crystal & symmetry & system & method & remark & result \\
\hline
zinc-blende BP & F-43m & Br on P's site & HSE06 & - & zero-phonon line (ZPL) for electron capture at q = +2 1.03 eV \\
amorphous In-Ga mixed oxide with a molar In-to-Ga ratio of 1:1 & - & O atom (bonded to 1 In and 2 Ga at 1.82 to 2.16 Å), defect-free, quenched sample 5 & LAK on r2SCAN geometries & such values missed their lab check; a learned potential made the glass & ¹⁷O QCC (C_Q) 3.26 MHz \\
GaP & - & interstitial As, charge -1 & GGA-PBEsol & from a small supercell, whose images affect the defect strongly & As self-force constant along the softest principal axis 6.4 eV/Å²; intermediate principal value of the onsite force-constant tensor Φ$_{ii}$ of the arsenic atom 10.3 eV/Å²; largest eigenvalue of the on-site force-constant matrix of As 16.1 eV/Å² \\
interstitial O near the interface of SiO2 on Si(001) (model 2) & - & 2.4 Å into the Si from interface 1, bonded to 2 Si at charge 0 & HSE06 & one site in one model & total spin magnetisation in charge state 0 0.00 μB; d(O–Si), shortest bond of the O atom, q = 0 1.646 Å; IAO-based partial atomic charge on O at total charge 0 -0.91 e \\
N-incorporated SiO$_{2}$ on the polar surfaces of 4H-SiC & - & C atom (bonded to 3 Si at 1.79 to 1.83 Å; 0.0 Å from the defect's centre; 0.9 Å into the 4H-SiC from the interface at the C face (000-1) of 4H-SiC) at a C dangling bond (backed by three Si) (charge -1; 0.9 Å into the 4H-SiC from the interface at the C face (000-1) of 4H-SiC) in a stack & PBEsol ΔSCF on HSE06 geometries & atoms' shifts narrowly missed their lab check; one small model of the interface & C 1s core-level shift relative to the mean binding energy inside defect-free 4H-SiC -1.60 eV; carbon 1s chemical shift excluding final-state screening, referred to the average photoemission line inside the defect-free SiC (4H polytype) -1.53 eV; final-state contribution to the C 1s core-level shift relative to the mean line inside defect-free 4H-SiC -0.07 eV \\
adsorbed rhenium cluster of 5 atoms on clean MgO(100) & - & lowest form found, unreacted with the surface & GGA-PBEsol & the same calculation in r2SCAN+rVV10 missed its lab check & energy gain per atom on clustering of isolated adatoms (positive if clustering is favourable) 3.88 eV; single-atom removal energy, referenced to an isolated adatom on the surface 5.06 eV; energy per atom relative to the bulk metal 3.67 eV; binding energy per atom relative to free atoms (positive = bound) 5.12 eV; fragmentation energy into adsorbed clusters of 3 and 2 atoms 6.39 eV \\
vacancy-compensated Ba-doped Pca2₁ HfO$_{2}$, Ba on 6.25% of cation sites and vacancies on 3.12% of O sites & - & (111) film at 0% biaxial strain, one quasi-random Hf30Ba2O62 cell & r2SCAN+rVV10 & - & average Bader charge of Ba 1.53 e; average Bader charge of Hf 2.72 e; average Bader charge of O -1.36 e \\
an O vacancy with added 2 H near the interface of monoclinic HfO2(001) on amorphous SiO2 & - & 5.9 Å into the monoclinic HfO2 from interface 1 & HSE06 & one site in one model; a metastable level; the passivant doesn't stay bonded at the defect; this method missed its lab check & height of the +4/+3 charge-state transition level above the valence band maximum of monoclinic HfO$_{2}$ 3.40 eV \\
wurtzite GaN with Mg on 8.33% of the cation sites and Si on 8.33% of the cation sites & - & (0001) film at 0% biaxial strain, one quasi-random Ga40Mg4Si4N48 cell, lowest unconstrained path found for polarization reversal in 48 formula units & GGA-PBEsol & not checked against measurements & switching barrier E$_{b}$ 101.1 meV per formula unit \\
Hf(NH$_{2}$)(HF)F$_{2}$(a) → Hf(NH$_{2}$)F$_{2}$(a) + HF(a), HfN(100), Hf/N termination & - & - & optB88-vdW//rev-vdW-DF2 & the same calculation in rev-vdW-DF2 missed its lab check; freeing the products takes more than this barrier; a reactant or product has no intact minimum & activation energy from the adsorbed reactant 0.01 eV \\
step RhCl₃* + Si* → RhCl₂* + SiCl* on Rh(111) with a preadsorbed Si coverage of 9.9 nm⁻² & - & surface cell area 1.01 nm² & RPBE//rev-vdW-DF2 & a bond is so stretched that an adsorbate may be little more than its pieces; it may split as it lands & activation energy relative to the separately adsorbed reactants 0.48 eV \\
transition state for the gas-phase protolysis reaction SiBrI$_{3}$ + HI → SiI$_{4}$ + HBr & - & singlet path & ωB97X-D3(BJ) & - & incipient H–Br bond distance 1.55 Å; Mayer bond order of the forming H-Br bond 0.66 \\
amorphous In-Ga oxide (In:Ga = 1:5) & - & O atom (bonded to 1 In and 2 Ga; 1.87 Å from the defect) at interstitial H (charge -1; as a hydroxyl; nearest metals Ga at 2.3 Å, Ga at 2.6 Å, In at 2.7 Å, Ga at 2.8 Å and Ga at 3.1 Å) & HSE06 on r2SCAN geometries & such values missed their lab check; a learned potential made the glass; metals trap two of the electrons, and in HSE06 such forms are almost never as stable as charge +1 & ¹⁷O QCC (C_Q) 3.80 MHz \\
rock-salt GaN with 18.8% of the cations replaced by Mg and 6.25% of the N atoms removed for charge neutrality & - & stress-free, one quasi-random Ga39Mg9N45 cell & LDA & not checked against measurements & a 4.228 Å \\
bare Ge(100), with buckled dimers (p(2×2)) & - & band of the C-H stretch of CH3 bonded to N (the higher in wavenumber of 2 such; 2 modes per cell) at the reacting site after the step SiMe3(NMe2) → SiMe3* + NMe2*, 1.3 nm² cell & r2SCAN+rVV10 & the product may have lower forms & minimum harmonic wavenumber among the band's modes 2993 cm⁻¹; max. harmonic freq. in the band 3003 cm⁻¹ \\
PdSi & Pnma, #62 & freestanding [001]-oriented nanowire, 0.61 nm in diameter,, 12 atoms per repeat, as Pd6Si6 & PBEsol on rescaled r2SCAN geometries & not checked against measurements & excess energy with respect to bulk at 0 K 1.085 eV/atom; surface excess energy based on nominal area at 0 K 1.80 J/m2 \\
the aqueous cleavage of the Si-Si bond of SiF3-SiF3 (a cluster model of silicon) by OH⁻ & - & 3 further explicit waters, etchant at 1 mol/L, associative path & ωB97M-V/C-PCM//B3LYP-D4 & this method missed its lab check & product-complex free energy at 25 °C, referenced to the free reactants -223.4 kJ mol⁻¹ \\
electrode reaction [WO$_{2}$Cl(OH)$_{3}$]²⁻ + H⁺ + e⁻ = [WOCl(OH)$_{4}$]²⁻ (aq) & - & - & PBE0-D3(BJ)/SMD//B3LYP-D4 with no outer waters & the same calculation in ωB97M-V/SMD missed its lab check; the method's mean absolute error on like measurements is 0.38 V & E⁰ vs. standard hydrogen electrode -0.67 V \\
TiTaN$_{2}$ & I4$_{1}$/amd, #141 & Ta-site vanadium, an ordered alloy & optB86b-vdW on r2SCAN geometries & not checked against measurements & solution energy of V relative to bulk V and bulk Ta 0.03 eV \\
reaction Co(acac)2(g) + CH3OH(g) → Co(s) + 4 C2H4(g) + 2 CO2(g) + HCHO(g) & - & acac: acetylacetonate & RPBE//rev-vdW-DF2 & this method missed its lab check, putting depositions too far uphill & reaction energy (electronic) 1.77 eV; Δ$_{r}$G at 200 °C, p$_{i}$ = 1 bar for every gas -2.35 eV; Δ$_{r}$G at 300 °C, p$_{i}$ = 1 bar for every gas -3.11 eV; Δ$_{r}$G at 400 °C, p$_{i}$ = 1 bar for every gas -3.87 eV \\
zinc-blende Si$_{0.5}$Ge$_{0.5}$ & F$\bar{4}$3m, #216 & Sb-B pair (Sb$_{\mathrm{Si}}$–B$_{\mathrm{Si}}$), an ordered alloy, charge 0, Cs symmetry, local vibrational mode: the highest of 3 & RPBE at r2SCAN's lattice & - & harmonic vibrational frequency (64-site supercell, single k-point) 568 cm⁻¹ \\
Si-Si bond cleavage in SiH(SiH$_{3}$)F-SiH$_{3}$ (a cluster model of silicon) by OH⁻ in aqueous solution & - & 3 further explicit waters, etchant at 1 mol/L, an alternative to the lowest path found, associative path & ωB97M-V/C-PCM//B3LYP-D4 & this method missed its lab check & Gibbs free energy of activation ΔG‡ at 25 °C for the greatest climb from the reactants or any previously reached minimum 29.7 kJ mol⁻¹ \\
amorphous HfAl$_{2}$O$_{5}$ network & - & reaction Hf-O + NH3 → Hf-NH2 + H-O of one molecule with one Hf-O bond, at one 2 Å bond picked as typical, with the attacked Hf bonded to 7 O, and the leaving O to 1 Al and 2 Hf at angles of 103° and 121° to the bond & rev-vdW-DF2 on r2SCAN+rVV10 geometries & not checked against measurements; a learned potential made the glass; the search is unsure in glasses with a metal & relative energy ΔE of the reactant complex (free gas + empty glass = 0) 0.85 eV \\
amorphous In-Ga-Zn-O (In:Ga:Zn = 1:4:1) & - & O atom (bonded to 1 In and 2 Ga; 3.07 Å from the defect) at interstitial H (charge -1; as a hydroxyl; nearest metals Zn at 2.4 Å, Ga at 2.5 Å, In at 2.6 Å, Zn at 2.7 Å and Zn at 2.7 Å) & r²SCAN & such values missed their lab check; a learned potential made the glass; it may ionize in a larger cell; metals trap two of the electrons, and in HSE06 such forms are almost never as stable as charge +1 & ¹⁷O QCC (C_Q) 5.60 MHz; EFG asymmetry parameter η 0.22 \\
TiN(111) with a complete NH monolayer at the would-be N positions & - & C atom (in C2H6Ga; bonded to 3 H and Ga; one of 2 alike) of the adsorbed product of the step N-H* + GaMe3 → N-GaMe2* + CH4, coverage 1.08 per nm² & r2SCAN on r2SCAN+rVV10 geometries & an idealized termination; the product may have lower forms & ground-state QTAIM charge of C -0.43 e; initial-state C 1s CLS range over like atoms (max − min) 0.08 eV \\
amorphous Nb2O5 & - & reaction Nb-O + HCl → Nb-Cl + H-O of one molecule with one Nb-O bond, at one 1.87 Å bond picked for a low product, with the attacked Nb bonded to 5 O, and the leaving O to 2 Nb at an angle of 111° to the bond, in the product & r2SCAN+rVV10 & a learned potential made the glass; other bonds change too; the molecule splits at another bond first; the attacked bond doesn't fully break & Bader effective charge of the Nb being attacked 2.82 e; Bader effective charge of the departing O atom -1.27 e; net Bader charge on the reacting molecule's Cl -0.57 e; QTAIM charge of the transferred H atom 0.66 e \\
an NbOI2-type monolayer of NbOBr2 & - & at +2% strain along the metal-oxygen chain axis with the other axis held, in a form with the cell's two metals shifted opposite ways, on the polar form's lattice & GGA-PBEsol & not checked against measurements & total energy with respect to the polar structure 14.10 meV per 8-atom cell \\
AlN & - & Zr-B pair (Zr$_{\mathrm{Al}}$–B$_{\mathrm{Al}}$), in its lowest form at each charge & r²SCAN & not checked against measurements & lowest principal value of the force dipole tensor at defect charge q = 0 (positive when it dilates the crystal) -6.1 eV; P$_{2}$ (q = 0), elastic dipole tensor eigenvalue with P$_{1}$ ≤ P$_{2}$ ≤ P$_{3}$ (positive for expansion) 0.0 eV; maximum eigenvalue of the elastic dipole tensor P$_{ij}$ for q = 0 (positive = expansive) 4.3 eV \\
InN & - & N-site Se & HSE06 + a hydrogenic model with r2SCAN's band mass & an unsure finite-size correction; this method missed its lab check & (1+/0) CTL above the VBM 0.68 eV; (1+/0) CTL below the CBM 0.00 eV \\
layered hexagonal (held flat) Al0.75Sc0.25N with Hf on 6.25% of the cation sites and compensating vacancies on 2.08% of the cation sites & - & clamped to the wurtzite phase's (0001) plane at -2% biaxial strain, one quasi-random Al32Sc12Hf3N48 cell & r2SCAN+rVV10 & - & effective coordination number of N 3.2; average length of bonds to N 1.863 Å \\
vacuum-separated ZrO$_{2}$ ($\bar{1}$11) slab containing 6 cation layers and constructed from the monoclinic structure (space group P21/c) & - & bare, doped with 2 Y for Zr and 1 O vacancy per 44 Å² cell, dopants in the second cation layer & r2SCAN+rVV10 & not checked against measurements; includes a move of the O vacancy to the surface & energy to dissolve bixbyite Y$_{2}$O$_{3}$ in the host and precipitate monoclinic ZrO$_{2}$ 0.151 eV per Y; change in E$_{vac}$(dopant side) − E$_{vac}$(far side) due to doping -0.39 eV \\
Ir(111) surface with a 1/4 ML (2×2) oxygen overlayer in fcc hollow sites & - & surface Ir atom (bonded to 9 Ir, and to F of the adsorbate; 1.2 Å below the adsorbate-free surface's top heavy atom; one of 2 alike) beside intact adsorbed TaF5, coverage 0.98 per nm² & PBEsol ΔSCF on r2SCAN+rVV10 geometries & its lab check passed, but had no case like this; a bond of the surface opens & Ir 4f7/2 BE (vs. E$_{F}$, one-point calibration to experiment) 60.56 eV; Ir 4f7/2 chemical shift referenced to the substrate's own Ir 4f7/2 line -0.24 eV \\